Calculated properties

Zr4Co2In4Sn in P2/m, No. 10
functional: r2SCAN
elastic stiffness C11: 181 GPa
elastic stiffness C12: 57.2 GPa
elastic stiffness C13: 61.8 GPa
elastic stiffness C22: 173 GPa
elastic stiffness C23: 70.3 GPa
elastic stiffness C33: 177 GPa

CoGa2IrO8 in Cmmm
functional: r²SCAN+U
magnetization M: 0.00 μB per atom

TaMnPd6 in P4/mmm, No. 123
functional: r2SCAN
D(EF) with spin-orbit interaction: 0.24 per eV per atom

AgCo5S8 in F-43m, No. 216
functional: r2SCAN
interband contribution to ε2 at 3 eV: 9.7
interband contribution to ε2 at 5 eV: 4.9

RhPdPt2 in P4/mmm
functional: r2SCAN
mean Bader atomic volume of rhodium: 13.3 Å^3
mean Bader atomic volume of palladium: 14.2 Å^3
mean Bader atomic volume of platinum: 16.0 Å^3

Pd2PtZn2 in Cmmm, No. 65
functional: r2SCAN
ħω_p (intraband, unscreened): 6.28 eV
unscreened plasma energy (minimum over polarisation directions): 6.19 eV
Q_LSP (−ε′/ε″) at 633 nm: 0.40
solar energy absorption of an opaque layer: 37 %
visible light transmittance of a 10 nm film: 29 %
hyperbolic window width: 0.00 eV

La6BiAs3Te2 in C2/m, No. 12
functional: r²SCAN+rVV10
mean Bader atomic volume of lanthanum: 23.9 Å^3
mean Bader atomic volume of bismuth: 44.7 Å^3
mean Bader atomic volume of arsenic: 36.4 Å^3
mean Bader atomic volume of tellurium: 42.6 Å^3

La2IrPd3Si4 in P-4m2
functional: r2SCAN
n(La 5d) per atom summed over filled states: 2.2
band center ε_5d − EF of occupied La states: -2.79 eV
n(La 4f) per atom summed over filled states: 0.2
band center ε_4f − EF of occupied La states: -2.22 eV
n(Ir 5d) per atom summed over filled states: 8.1
band center ε_5d − EF of occupied Ir states: -3.26 eV